{"formula": "C5 Cr1 Mo2 W2", "sg": "Pm, no. 6", "case": "Amm2 order with 0% unlike pairs", "xc": "mBEEF", "remark": "doubtful: it includes the strain energy of another functional's geometry", "relative energy taking the Amm2 atomic ordering with 25% unlike-species pairs as zero [meV/atom]": 1.496}